compound, system, method, remark, quadrupole coupling C_Q of ⁷¹Ga [MHz]
amorphous InGaZnO4 generated with a cooling rate of 270 K/ps, "Ga atom (bonded to 5 O at 1.86 to 2.18 Å), defect-free, melt-quenched sample 5", HSE06 on r2SCAN geometries, such values missed their lab check; a learned potential made the glass, 25.7